{"compound": "WCl₄Br → WCl₄ + Br (gas phase)", "method": "PBE0-D3(BJ)//ωB97X-D3(BJ)", "remark": "not checked against measurements", "bond strength (BDE, 0 K) [eV]": 2.18}
{"compound": "gas-phase dissociation SiF2(SMe) → SiF(SMe) + F", "method": "CCSD(T)//ωB97X-D3(BJ)", "remark": "not checked against measurements", "bond strength (BDE, 0 K) [eV]": 4.61}